Calculated properties

* Si(100)-(2×1), with one Cl on each dimer atom, O atom (bonded to 2 Si of the surface) of reacted SOCl2 (split into Cl2S (with no bond to the surface) and O (on Si)), coverage 0.85 per nm²: PBEsol ΔSCF on r²SCAN+rVV10 geometries (remark: not checked against measurements; other products may be lower) core-level O 1s binding-energy shift (relative to O bonded to S in gaseous SOCl2) -2.22 eV
* gaseous nitric acid (HNO3), O atom (bonded to N; one of 2 alike), isolated molecule: all-electron r²SCAN ΔSCF on r²SCAN+rVV10 geometries core-level O 1s binding-energy shift (relative to O bonded to 2 H in gaseous H2O) 0.61 eV
* amorphous In-Zn oxide (In:Zn = 1:2), O atom (neighbours Zn at 1.97 Å (which has 5 O), Zn at 2.03 Å (4 O), Zn at 2.04 Å (4 O), Zn at 2.06 Å (4 O), Zn at 2.50 Å (5 O); 2.85 Å from the defect) at an O vacancy holding one H (charge -1; as H on metal; the missing O was bonded to 4 Zn; nearest metals Zn at 1.7 Å, Zn at 1.8 Å, Zn at 2.3 Å, Zn at 3.2 Å and Zn at 3.4 Å): r²SCAN ΔSCF (remark: not checked against measurements; a learned potential made the glass; it may ionize in a larger cell; metals trap two of the electrons, and in HSE06 such forms are almost never as stable as charge +1; includes a lasting rearrangement of the glass; without the cell's charged background, about 0.2 eV higher per unit of positive charge) core-level O 1s binding-energy shift (relative to its element's mean in the defect-free film) 0.17 eV
* hexagonal lanthanum sesquioxide in P-3m1, no. 164, hydrogen-germanium pair (H_i–Ge_La), charge +2, atom: O with 1 H at 0.98 Å, 5 La at 2.55 to 2.86 Å and 1 O at 2.80 Å, 1.0 Å from the defect: r²SCAN ΔSCF (remark: such values missed their lab check) core-level O 1s binding-energy shift (relative to the same site in the perfect crystal) 2.63 eV, core-level O 1s binding-energy shift (relative to the mean over O's sites in the perfect crystal) 2.36 eV, initial-state part of the O 1s shift (relative to the same site in the perfect crystal) 1.57 eV, final-state (screening) part of the O 1s shift (relative to the same site in the perfect crystal) 1.06 eV
* amorphous In-Ga-Zn oxide (In:Ga:Zn = 4:2:3), O atom (neighbours Ga at 1.93 Å (which has 5 O), In at 2.12 Å (6 O), In at 2.27 Å (5 O), Zn at 2.31 Å (4 O); 2.5 Å from the defect) at an O vacancy with one H 2.8 Å away (charge -1; as H on metal; the missing O was bonded to 3 In; the metals nearest to the vacant site are In at 1.9 Å, In at 2.0 Å, In at 2.5 Å, In at 3.1 Å and In at 3.2 Å): r²SCAN ΔSCF (remark: not checked against measurements; a learned potential made the glass; metals trap two of the electrons, and in HSE06 such forms are almost never as stable as charge +1; without the cell's charged background, about 0.2 eV higher per unit of positive charge) core-level O 1s binding-energy shift (relative to its element's mean in the defect-free film) -0.50 eV
* a-InGaZnO (In:Ga:Zn = 1:3:2), O atom (neighbours Ga at 1.85 Å (which has 4 O), Ga at 1.89 Å (4 O), Ga at 1.98 Å (5 O), In at 2.49 Å (6 O); 2.43 Å from the defect) at an O vacancy (charge +2; the missing O was bonded to 1 In, 2 Ga and 1 Zn; nearest metals In at 2.0 Å, Ga at 2.3 Å, Zn at 2.4 Å, Ga at 2.4 Å and In at 2.7 Å): HSE06 ΔSCF on r²SCAN geometries (remark: not checked against measurements; a learned potential made the glass; includes a lasting rearrangement of the glass; without the cell's charged background, about 0.2 eV higher per unit of positive charge) core-level O 1s binding-energy shift (relative to its element's mean in the defect-free film) 0.87 eV
* amorphous ternary oxide containing indium and zinc in a mole ratio of 1 to 1, O atom (neighbours Zn at 1.94 Å (which has 4 O), Zn at 1.98 Å (5 O), In at 2.11 Å (5 O), In at 2.21 Å (6 O)), pristine, quenched model 6: HSE06 ΔSCF on r²SCAN geometries (remark: not checked against measurements; a learned potential made the glass) core-level O 1s binding-energy shift (relative to its element's mean in the defect-free film) 0.24 eV
* amorphous ternary oxide containing indium and gallium in a mole ratio of 2 to 1, O atom (neighbours Ga at 1.80 Å (which has 4 O), Ga at 1.82 Å (4 O), In at 2.20 Å (6 O); 2.54 Å from the defect) at an O vacancy (charge +2; the missing O was bonded to 1 In and 2 Ga; nearest metals Ga at 2.6 Å, In at 2.7 Å, In at 2.9 Å, Ga at 2.9 Å and Ga at 3.5 Å): r²SCAN ΔSCF (remark: not checked against measurements; a learned potential made the glass; includes a lasting rearrangement of the glass; without the cell's charged background, about 0.2 eV higher per unit of positive charge) core-level O 1s binding-energy shift (relative to its element's mean in the defect-free film) 0.62 eV
* amorphous In-Ga oxide (In:Ga = 1:5), O atom (neighbours Ga at 1.81 Å (which has 4 O), Ga at 2.01 Å (6 O), In at 2.22 Å (3 O); 3.68 Å from the defect) at an O vacancy holding one H (charge -1; as H on metal; the missing O was bonded to 1 In and 2 Ga; nearest metals Ga at 1.6 Å, Ga at 2.0 Å, In at 2.2 Å, Ga at 3.3 Å and Ga at 3.3 Å): LAK ΔSCF on r²SCAN geometries (remark: not checked against measurements; a learned potential made the glass; metals trap two of the electrons, and in HSE06 such forms are almost never as stable as charge +1; without the cell's charged background, about 0.2 eV higher per unit of positive charge) core-level O 1s binding-energy shift (relative to its element's mean in the defect-free film) -0.75 eV
* amorphous ternary oxide containing gallium and zinc in a mole ratio of 1 to 1, O atom (neighbours Ga at 1.80 Å (which has 4 O), Zn at 1.88 Å (3 O), Zn at 1.93 Å (4 O); 2.96 Å from the defect) at an O vacancy holding one H (charge +1; as H on metal; the missing O was bonded to 2 Ga and 1 Zn; nearest metals Zn at 1.9 Å, Ga at 2.0 Å, Ga at 3.1 Å, Zn at 3.3 Å and Zn at 3.5 Å): r²SCAN ΔSCF (remark: not checked against measurements; a learned potential made the glass; without the cell's charged background, about 0.2 eV higher per unit of positive charge) core-level O 1s binding-energy shift (relative to its element's mean in the defect-free film) 0.19 eV
* a-InGaZnO (In:Ga:Zn = 3:1:2), O atom (of those within 4 Å) whose 1s level changes most at an O vacancy holding one H (charge +1): r²SCAN ΔSCF (remark: not checked against measurements; a learned potential made the glass; without the cell's charged background, about 0.2 eV higher per unit of positive charge; some sites aren't minima in HSE06; some sites include a lasting rearrangement of the glass) core-level O 1s binding-energy shift (relative to its element's mean in the defect-free film, mean over 21 sites) 0.01 eV, core-level O 1s binding-energy shift (relative to its element's mean in the defect-free film, lowest of 21 sites) -0.83 eV, core-level O 1s binding-energy shift (relative to its element's mean in the defect-free film, highest of 21 sites) 0.71 eV
* amorphous Al2O3 on bixbyite In2O3(001), O atom (bonded to 1 Al at 1.74 Å and 2 In at 2.08 to 2.20 Å; 3.1 Å from the defect's centre; 0.1 Å into the bixbyite In2O3 from the interface) at an O vacancy with added F (charge +1; 1.4 Å into the amorphous Al2O3 from the interface) in a stack: r²SCAN ΔSCF on HSE06 geometries (remark: atoms' shifts narrowly missed their lab check; one small model of the interface) core-level O 1s binding-energy shift (relative to the mean line inside the bixbyite In2O3 without the defect) 0.82 eV
* amorphous Al2O3 on amorphous InGaZn4O7, O atom (bonded to 3 Al at 1.76 to 1.83 Å; 3.4 Å from the defect's centre; 4.1 Å into the amorphous Al2O3 from the interface) at an O vacancy with 2 N in place of 2 O beside it (charge 0; 0.7 Å into the amorphous Al2O3 from the interface) in a stack: r²SCAN ΔSCF on HSE06 geometries (remark: atoms' shifts narrowly missed their lab check; one small model of the interface; includes a wider rearrangement of the stack; atoms move off their sites) core-level O 1s binding-energy shift (relative to the same atom without the defect) 0.52 eV
* HfO2/SiO2 on strained Si0.5Ge0.5(001) with the in-plane lattice constant of Si, O atom (bonded to 2 Si at 1.61 to 1.65 Å with an angle of 148°; 2.2 Å from the defect's centre; 1.1 Å into the amorphous SiO2 from the Si0.5Ge0.5/SiO2 interface at the channel's upper face) at an O vacancy (charge 0; 0.1 Å into the amorphous SiO2 from the Si0.5Ge0.5/SiO2 interface at the channel's upper face) in a stack: r²SCAN ΔSCF on HSE06 geometries (remark: atoms' shifts narrowly missed their lab check; one small model of the interface; the alloy is an ordered stand-in) core-level O 1s binding-energy shift (relative to the mean line inside the amorphous SiO2 on the channel's upper face without the defect) -0.67 eV
* SiO2-on-silicon system with (001) substrate orientation, O atom (bonded to 2 Si at 1.64 to 1.65 Å with an angle of 153°; 3.9 Å from the defect's centre; 0.3 Å into the Si from the interface) at a Si dangling bond (backed by three Si, a model of the Pb1 centre) with added S (charge 0; spin moment 1 μB; 0.3 Å into the Si from the interface) in a stack: HSE06 ΔSCF (remark: atoms' shifts narrowly missed their lab check; one small model of the interface; the mean of any spin-split line) core-level O 1s binding-energy shift (relative to the same atom without the defect) -0.08 eV
* Al2O3/Al0.25Ga0.75N(0001) stack, O atom (bonded to 3 Al at 1.82 to 1.85 Å; 1.5 Å from the defect's centre; 3.7 Å into the amorphous Al2O3 from the interface at the Ga face (0001) of Al0.25Ga0.75N) at an O vacancy (charge +2; 2.7 Å into the amorphous Al2O3 from the interface at the Ga face (0001) of Al0.25Ga0.75N) in a stack: PBEsol ΔSCF on HSE06 geometries (remark: atoms' shifts narrowly missed their lab check; one small model of the interface; the glass has partly ordered) core-level O 1s binding-energy shift (relative to the mean line inside the amorphous Al2O3 without the defect) 1.25 eV, initial-state part of the O 1s shift (relative to the mean line inside the amorphous Al2O3 without the defect) 1.26 eV, final-state (screening) part of the O 1s shift (relative to the mean line inside the amorphous Al2O3 without the defect) -0.01 eV
* sandwich of non-crystalline SiO2 between molybdenum (110) slabs enriched in oxygen by 1.8 atoms per nm², O atom (bonded to 2 Si at 1.64 to 1.66 Å with an angle of 123°; 2.8 Å from the defect's centre; 3.2 Å into the amorphous SiO2 from the electrode's outer plane) at N on O's site (1.5 Å outside the electrode's outer plane) in a stack: LAK ΔSCF on r²SCAN geometries (remark: atoms' shifts narrowly missed their lab check; one small model of the interface; the stack has a lower, rebuilt form) core-level O 1s binding-energy shift (relative to the same atom without the defect) -0.30 eV
* a-InGaZnO (In:Ga:Zn = 1:1:2), O atom (neighbours Ga at 1.81 Å (which has 4 O), Ga at 1.89 Å (4 O), Zn at 1.95 Å (4 O); 3.24 Å from the defect) at an O vacancy with one H 2.4 Å away (charge -1; as H on metal; the missing O was bonded to 1 In, 1 Ga and 2 Zn; the metals nearest to the vacant site are Zn at 1.5 Å, Zn at 1.6 Å, In at 2.0 Å, Ga at 3.0 Å and Ga at 3.6 Å): HSE06 ΔSCF on r²SCAN geometries (remark: not checked against measurements; a learned potential made the glass; it may ionize in a larger cell; metals trap two of the electrons, and in HSE06 such forms are almost never as stable as charge +1; includes a lasting rearrangement of the glass; without the cell's charged background, about 0.2 eV higher per unit of positive charge) core-level O 1s binding-energy shift (relative to its element's mean in the defect-free film) 0.16 eV
* OH-terminated α-cristobalite SiO2(101) bearing 4.9 single Si–OH groups per square nanometer, O atom (in C5CrO5; bonded to C) of the adsorbed product of the step Cr(CO)6 → Cr(CO)5* + CO, θ = 0.61 nm⁻²: HSE06 ΔSCF on r²SCAN+rVV10 geometries (remark: not checked against measurements; the product may have lower forms) core-level O 1s binding-energy shift (relative to O bonded to C in gaseous Cr(CO)6) -1.67 eV
* SiO2/strained-Si0.75Ge0.25(110) (in-plane lattice constant of Si), O atom (bonded to 2 Si at 1.64 Å with an angle of 123°; 2.7 Å from the defect's centre; 3.6 Å into the amorphous SiO2 from the interface) at a Si dangling bond (backed by three O) with added OH (charge 0; 4.5 Å into the amorphous SiO2 from the interface) in a stack: r²SCAN ΔSCF on HSE06 geometries (remark: atoms' shifts narrowly missed their lab check; one small model of the interface) core-level O 1s binding-energy shift (relative to the mean line inside the amorphous SiO2 without the defect) 0.12 eV
* beta-gallium sesquioxide, silicon-beryllium pair (Si_Ga–Be_Ga), charge 0, on the Ga site with 4 O at 1.84 to 1.87 Å, atom: O with 1 Si at 1.64 Å, 1 Be at 1.78 Å and 1 Ga at 2.02 Å, 1.6 Å from the defect: HSE06 ΔSCF on r²SCAN geometries (remark: such values missed their lab check) core-level O 1s binding-energy shift (relative to the same site in the perfect crystal) 0.27 eV, core-level O 1s binding-energy shift (relative to the mean over O's sites in the perfect crystal) 0.40 eV
* alpha-aluminum(III) oxide in R-3c, no. 167, yttrium-silicon pair (Y_Al–Si_Al), charge +1, atom: O with 1 Si at 1.86 Å, 2 Al at 1.86 to 1.93 Å and 1 Y at 2.34 Å, 1.9 Å from the defect: PBEsol ΔSCF on r²SCAN geometries (remark: such values missed their lab check) core-level O 1s binding-energy shift (relative to the perfect crystal) 0.46 eV
* orthorhombic Hf0.5Zr0.5O2(100) on amorphous SiO2, O atom (bonded to 1 Si at 1.64 Å, 1 Hf at 2.16 Å and 1 Zr at 2.21 Å; 3.0 Å from the defect's centre; 0.1 Å into the orthorhombic Hf0.5Zr0.5O2 from the interface) at an O vacancy with added H (charge +1; 0.8 Å into the orthorhombic Hf0.5Zr0.5O2 from the interface) in a stack: HSE06 ΔSCF (remark: atoms' shifts narrowly missed their lab check; one small model of the interface; the alloy is an ordered stand-in) core-level O 1s binding-energy shift (relative to the same atom without the defect) 0.36 eV
* a-InGaZnO (In:Ga:Zn = 1:3:6), O atom (neighbours Zn at 1.88 Å (which has 3 O), Ga at 1.94 Å (4 O), Zn at 2.04 Å (4 O), Zn at 2.22 Å (4 O); 2.75 Å from the defect) at an O vacancy (charge +2; the missing O was bonded to 4 Zn; nearest metals Zn at 2.1 Å, Zn at 2.6 Å, Zn at 2.8 Å, Zn at 2.9 Å and Ga at 3.5 Å): HSE06 ΔSCF on r²SCAN geometries (remark: not checked against measurements; a learned potential made the glass; without the cell's charged background, about 0.2 eV higher per unit of positive charge) core-level O 1s binding-energy shift (relative to its element's mean in the defect-free film) 0.98 eV
* amorphous In-Ga-Zn oxide (In:Ga:Zn = 5:1:3), O atom (neighbours Ga at 1.89 Å (which has 4 O), Zn at 2.02 Å (4 O), In at 2.24 Å (6 O), In at 2.35 Å (5 O); 3.54 Å from the defect) at an O vacancy with one H 3.7 Å away (charge +1; as H on metal; the missing O was bonded to 3 In and 1 Zn; the metals nearest to the vacant site are Zn at 1.6 Å, In at 2.1 Å, In at 2.6 Å, Zn at 3.0 Å and In at 3.0 Å): r²SCAN ΔSCF (remark: not checked against measurements; a learned potential made the glass; without the cell's charged background, about 0.2 eV higher per unit of positive charge) core-level O 1s binding-energy shift (relative to its element's mean in the defect-free film) 0.09 eV
* clean (110)-oriented GaAs surface, O atom (bonded to C, and to Ga of the surface) of intact adsorbed hexafluoroacetylacetone (enol), θ = 0.74 nm⁻²: r²SCAN ΔSCF on r²SCAN+rVV10 geometries (remark: not checked against measurements) core-level O 1s binding-energy shift (relative to O bonded to C in gaseous Hhfac) -2.74 eV, initial-state part of the O 1s shift (relative to O bonded to C in gaseous Hhfac) -0.92 eV, final-state (screening) part of the O 1s shift (relative to O bonded to C in gaseous Hhfac) -1.82 eV
* monoclinic hafnium(IV) oxide, tantalum-aluminum pair (Ta_Hf–Al_Hf), charge 0, atom: O with 1 Al at 2.02 Å, 1 Ta at 2.05 Å and 1 Hf at 2.13 Å, 2.0 Å from the defect: PBEsol ΔSCF on r²SCAN geometries (remark: such values missed their lab check) core-level O 1s binding-energy shift (relative to the same site in the perfect crystal) 0.02 eV, core-level O 1s binding-energy shift (relative to the mean over O's sites in the perfect crystal) -0.21 eV
* slab of orthorhombic Hf0.5Zr0.5O2 between the (001) faces of two tungsten electrodes, O atom (bonded to 2 Hf at 2.09 to 2.10 Å and 2 Zr at 2.16 to 2.49 Å; 2.4 Å from the defect's centre; 3.5 Å into the orthorhombic Hf0.5Zr0.5O2 from the electrode's outer plane that the polarization points towards) at an O vacancy (4.1 Å into the orthorhombic Hf0.5Zr0.5O2 from the electrode's outer plane that the polarization points towards) in a stack: r²SCAN ΔSCF (remark: atoms' shifts narrowly missed their lab check; one small model of the interface) core-level O 1s binding-energy shift (relative to the same atom without the defect) 0.06 eV
* amorphous HfO2 between Ti3AlC(001) electrodes, O atom (bonded to 1 Ti at 2.04 Å and 2 Hf at 2.04 to 2.08 Å; 2.4 Å from the defect's centre; 2.2 Å into the amorphous HfO2 from the electrode's outer plane) at interstitial H (0.9 Å outside the electrode's outer plane) in a stack: PBEsol ΔSCF on r²SCAN geometries (remark: atoms' shifts narrowly missed their lab check; one small model of the interface; the stack's own moments are left out; the shift's zero is unsure by a few tenths of an eV) core-level O 1s binding-energy shift (relative to the mean line 3 to 5.5 Å from the metal in the amorphous HfO2 without the defect) -0.34 eV, initial-state part of the O 1s shift (relative to the mean line 3 to 5.5 Å from the metal in the amorphous HfO2 without the defect) -0.05 eV, final-state (screening) part of the O 1s shift (relative to the mean line 3 to 5.5 Å from the metal in the amorphous HfO2 without the defect) -0.29 eV
* HfO2 on Si(001) with an interfacial SiO2 layer, O atom (bonded to 1 Si at 1.56 Å and 1 Hf at 2.01 Å with an angle of 126°; 5.9 Å from the defect's centre; 0.1 Å into the amorphous HfO2 from the SiO2/HfO2 interface nearest the channel's upper face) at an O vacancy (charge 0; 0.9 Å into the amorphous SiO2 from the SiO2/HfO2 interface nearest the channel's upper face) in a stack: r²SCAN ΔSCF on HSE06 geometries (remark: atoms' shifts narrowly missed their lab check; one small model of the interface; includes a wider rearrangement of the stack; its carriers may lie in a trap of the stack's own; atoms move off their sites; a lower structure may be missing; includes this model's interface dipole) core-level O 1s binding-energy shift (relative to the mean line inside the amorphous SiO2 on the channel's upper face without the defect) -1.57 eV
* a-InGaZnO (In:Ga:Zn = 1:4:1), O atom (of a hydroxyl; neighbours Zn at 1.90 Å (which has 4 O), Zn at 1.95 Å (4 O), Ga at 2.26 Å (5 O); H at 1.005 Å; 1.01 Å from the defect) at interstitial H (charge +1; as a hydroxyl; nearest metals Ga at 2.3 Å, Zn at 2.4 Å, Zn at 2.4 Å, Ga at 2.7 Å and Ga at 3.0 Å): HSE06 ΔSCF on r²SCAN geometries (remark: a learned potential made the glass; without the cell's charged background, about 0.2 eV higher per unit of positive charge) core-level O 1s binding-energy shift (relative to its element's mean in the defect-free film) 0.69 eV
* quartz-type germanium(IV) oxide, hydrogen-vacancy pair (H_i–v_O), charge -1, atom: O with 1 H at 0.97 Å, 2 Ge at 2.01 to 2.02 Å and 2 O at 2.52 to 2.53 Å, part of the defect: PBEsol ΔSCF on r²SCAN geometries (remark: such values missed their lab check) core-level O 1s binding-energy shift (relative to the perfect crystal) -0.87 eV